With r²SCAN, we obtain for cubic Co<sub>3</sub>Al in No. 225 a magnetisation of 1.25 T and a spin polarisation at Fermi level of -56 %.
Calculations on monoclinic LiTlHgTe<sub>2</sub> in No. 12 with r²SCAN+rVV10 yield a distance to the next valence band of 0.02 eV.
With r²SCAN+rVV10, we obtain for monoclinic La<sub>4</sub>NBrCl<sub>4</sub> in No. 12 a reflectance (450 nm) of 13 %, a reflectance (550 nm) of 27 %, a reflectance (633 nm) of 44 % and a reflectance (650 nm) of 43 %.
Calculations on cubic Ra<sub>2</sub>FeSbO<sub>6</sub> in No. 225 with r²SCAN+U shifted to the HSE06 gap yield a refractive index at long wavelengths of 2.15, an electronic permittivity of 4.61, a refractive index at 589 nm of 2.24, a Abbe number of 15, an onset of direct absorption at 1 per μm of 3.45 eV and a calculated onset above band gap of 0.25 eV.
Calculations on triclinic C<sub>4</sub>H<sub>20</sub>MnN<sub>2</sub>O<sub>10</sub>S<sub>2</sub> in No. 2 with r²SCAN+U+rVV10 yield a mean spins with what they induce (Mn) of 5 μB.
With r²SCAN+rVV10, we obtain for Ca(SeH)I in P63mc an electrons per atom (filled shells, H 1s) of 0.6, a band centre from the valence band top (filled shells, H 1s) of -4.15 eV, an electrons per atom (filled shells, Se 4p) of 5.0, a band centre from the valence band top (filled shells, Se 4p) of -1.47 eV, an electrons per atom (filled shells, I 5p) of 5.7 and a band centre from the valence band top (filled shells, I 5p) of -1.28 eV.
With HSE, we obtain for monoclinic Ag<sub>3</sub>In(PO<sub>4</sub>)<sub>2</sub> in No. 12 a calculated least direct gap of 3.30 eV and a calculated band gap with spin-orbit coupling of 2.96 eV.
Calculations on orthorhombic RhAgZn<sub>6</sub> in No. 25 with r²SCAN yield a field gradient Vzz (Rh) of 2.70 ×10²¹ V/m², a field gradient's asymmetry (Rh) of 0.72, a field gradient Vzz (Ag) of -2.79 ×10²¹ V/m² and a field gradient's asymmetry (Ag) of 0.33.